DFT results

Calculations on a neutral Sb-site vacancy (site 2 of 2) in Ga6P3AsSb2 (P3m1, no. 156) (36-atom cell, μi = μi(pure element)) with HSE06 hybrid DFT (remark: doubtful: it includes the strain energy of another functional's geometry) yield a formation energy of 2.19 eV.

Calculations on neutral antisite Te on the Ni sublattice in NiTeO4 (P-1, no. 2) (36-atom cell, μi = μi(pure element)) with r2SCAN meta-GGA (remark: doubtful: the cell's symmetry or starting geometry may have kept it from a lower structure) yield a formation energy of 4.40 eV.

Calculations on neutral antisite Mo on the Te sublattice (site 2 of 4) in TaMo3S4Te4 (Pm, no. 6) (24-atom cell, μi = μi(pure element)) with r2SCAN meta-GGA (remark: doubtful: it includes the strain energy of another functional's geometry) yield a formation energy of 3.48 eV.

With r²SCAN+D3(BJ)-ATM+SOC, we obtain for a neutral Pd vacancy in MgZrPd2 (P4/mmm) (32-atom cell, from the pure elements) (remark: doubtful: it includes the strain energy of another functional's geometry) a formation energy of 1.98 eV.

With r²SCAN-L, we obtain for neutral antisite Ta on the Zr sublattice in ZrTa2 (Fd-3m, no. 227) (Zr-rich limit, 24-atom supercell) (remark: doubtful: it includes the strain energy of another functional's geometry) a formation energy of 0.02 eV.

With DFT (PBEsol), we obtain for a neutral Mo-on-Cu antisite (next to 9 Al and 3 W) in WMoCu2Al8 (P312) (36-atom cell, from the pure elements) a formation energy of -1.44 eV.

Calculations on a neutral Sb interstitial in Ga3Al5Sb8 (R3m, no. 160) (48-atom cell, μi = μi(pure element)) with HSE06 hybrid DFT (remark: doubtful: it includes the strain energy of another functional's geometry) yield a formation energy of 3.40 eV.

Calculations on a neutral Co-site vacancy in CoGeTe (Pbca, no. 61) (24-atom cell, μi = μi(pure element)) with DFT (PBEsol) yield a formation energy of 2.02 eV.

With r2SCAN meta-GGA, we obtain for neutral antisite Hg on the Cd sublattice (next to 3 Se and 1 Te) in Cd2HgSeTe2 (P3m1, no. 156) (36-atom cell, μi = μi(pure element)) a formation energy of 0.95 eV.

With r2SCAN meta-GGA, we obtain for a neutral B interstitial in YNiGe (Pnma, no. 62) (24-atom cell, μi = μi(pure element)) a formation energy of 1.12 eV.

With DFT-LDA, we obtain for a neutral H interstitial in CaMgIn (I4/mmm, no. 139) (30-atom cell, μi = μi(pure element)) (remark: doubtful: it includes the strain energy of another functional's geometry) a formation energy of -0.16 eV.

Calculations on a neutral Ba interstitial in BaMg2Ag4Zn (R-3m) (32-atom cell, from the pure elements) with r²SCAN+SOC (remark: doubtful: it includes the strain energy of another functional's geometry) yield a formation energy of 1.74 eV.

With r²SCAN+SOC, we obtain for neutral antisite Mg on the Sn sublattice in MgYSn2 (P4/mmm, no. 123) (32-atom cell, μi = μi(pure element)) a formation energy of 0.19 eV.

With HSE06 hybrid DFT, we obtain for a neutral S-site vacancy in Y8GeAs4S3 (R-3m, no. 166) (32-atom cell, μi = μi(pure element)) (remark: doubtful: it includes the strain energy of another functional's geometry) a formation energy of 4.90 eV.

With AM05, we obtain for neutral antisite Ga on the Sb sublattice (site 2 of 3) in Ga4AlAs2Sb3 (Cm, no. 8) (30-atom cell, μi = μi(pure element)) (remark: doubtful: it includes the strain energy of another functional's geometry) a formation energy of 1.32 eV.

With AM05, we obtain for neutral antisite I on the Tl sublattice in thallium(I) iodate (TlIO3) (R3m, no. 160) (45-atom cell, μi = μi(pure element)) (remark: doubtful: it includes the strain energy of another functional's geometry) a formation energy of 3.47 eV.

Calculations on a neutral W-site vacancy in tungsten tetraboride (WB4) (P6_3/mmc, no. 194) (W-rich limit, 40-atom supercell) with HSE06 hybrid DFT (remark: doubtful: it includes the strain energy of another functional's geometry) yield a formation energy of 6.64 eV.

With rVV10, we obtain for a neutral Te-site vacancy (site 1 of 6) in WMo3S2Te6 (Pm, no. 6) (24-atom cell, μi = μi(pure element)) a formation energy of 2.42 eV.

Calculations on a neutral C-site vacancy in Ti2VCN2 (I4mm, no. 107) (30-atom cell, μi = μi(pure element)) with r2SCAN meta-GGA yield a formation energy of 1.05 eV.

Calculations on a neutral Nb interstitial in NiNbGe2 (P4/nmm, no. 129) (32-atom cell, μi = μi(pure element)) with HSE06 hybrid DFT (remark: doubtful: it includes the strain energy of another functional's geometry) yield a formation energy of 5.05 eV.

With DFT (PBEsol), we obtain for a neutral P-site vacancy (site 1 of 3) in InAl5P3Sb3 (P3m1, no. 156) (48-atom cell, μi = μi(pure element)) (remark: doubtful) a formation energy of 2.69 eV.

With SevenNet-0 (machine-learned potential), we obtain for a neutral Li interstitial in CaCuO2 (P4/mmm) (32-atom cell, from the pure elements) a formation energy of 0.06 eV.

With r2SCAN meta-GGA, we obtain for neutral antisite Pd on the In sublattice in Mg5Pd4In4 (P-1, no. 2) (26-atom cell, μi = μi(pure element)) a formation energy of -0.14 eV.

With TM, we obtain for a neutral Ca-site vacancy (5-fold site) in BaCa3Pd (I4mm, no. 107) (25-atom cell, μi = μi(pure element)) (remark: doubtful: it includes the strain energy of another functional's geometry) a formation energy of 1.07 eV.